Calculated properties

Q: What does r²SCAN+D3(BJ)-ATM give for Pd₂PtHf in P4/mmm (remark: doubtful: the average over energy may be far from the value at the Fermi level itself, and can even change the other way)?
A: The density of states within about 0.4 eV of the Fermi energy is 0.301 states/eV per atom.

Q: What does DFT-r2SCAN give for Pt substituting for Au in HfAu2Al in Fm-3m (1 in 16) (remark: doubtful)?
A: The density of states within about 0.4 eV of the Fermi energy is 0.249 states/eV per atom.

Q: What does optPBE-vdW give for Li substituting for Pd (site 1 of 5) in Ag₅Pd₇ in Pmm2 (site fraction 1/21)?
A: The density of states within about 0.4 eV of the Fermi energy is 0.745 states/eV per atom.

Task: estimate the r²SCAN+SOC result for Ti substituting for Sc (8-fold site) in Ni₂CoIrSc₄ in R3̄m (site fraction 1/16).
Answer: density of states within about 0.4 eV of the Fermi energy 0.631 states/eV per atom